Computed values

Calculations on GaCu₂BaS₄ [No. 121] with optB86b-vdW yield a density of states within about 0.2 eV of the Fermi level of 0.484 states/eV per atom.
Calculations on Pd₈Zr₃Hf [No. 71] with PET-OMAD-S (machine-learned potential) yield a lowest optical phonon at the zone centre (negative if imaginary) of -30.56 cm⁻¹.
Calculations on Pt₂TaSe₂S₃Te [No. 8] with LDA yield a density of states within about 0.4 eV of the Fermi level of 0.311 states/eV per atom.
With HSE06, we obtain for AlZnCuAu [No. 99] a density of states within about 0.2 eV of the Fermi level of 0.196 states/eV per atom and a mean Fermi velocity of 11.95 10⁵ m/s.
With r²SCAN+D3(BJ)-ATM, we obtain for Ba₃SiSe₃SO [No. 8] a highest zone-centre vibration of the computed cell of 888.1 cm⁻¹ and an energy of mixing from Ba3SiS4O and Ba3SiSe4O in the R3m structure of -3.721 meV/atom.
With r2SCAN, we obtain for HgCd₅Se₃Te₃ [No. 156] a formation energy of -0.57 eV per atom.
Calculations on Heusler SnNi₂Nb with PBEsol yield a density of states within about 0.2 eV of the Fermi level of 0.590 states/eV per atom and a mean Fermi velocity of 3.936 10⁵ m/s.
With SevenNet-l3i5 (machine-learned potential), we obtain for Cs₅HBr₄ [No. 12] a shear modulus (Hill average) of 6.39 GPa, a Young's modulus (Hill average) of 16.13 GPa, a highest zone-centre vibration of the computed cell of 530.1 cm⁻¹, a Poisson's ratio (Hill average) of 0.263, a longitudinal speed of sound in a polycrystal of 2.406 km/s and a transverse speed of sound in a polycrystal of 1.364 km/s.
Calculations on BaLaNaS3 [Cmcm] with BLYP yield a mean electron effective mass of 0.62 electron masses.
Calculations on Al₃Sc₂La [No. 123] with PBEsol yield a lowest optical phonon at the zone centre (negative if imaginary) of 97.92 cm⁻¹.
With HSE06+D3(BJ), we obtain for nickel diselenide [No. 164] (+1.2% (0001) biaxial strain) a lowest optical phonon at the zone centre (negative if imaginary) of 132.0 cm⁻¹.
With PET-OMat-S (machine-learned potential), we obtain for Pd₂MgO₃ [No. 71] a volume of 11.0 Å³ per atom.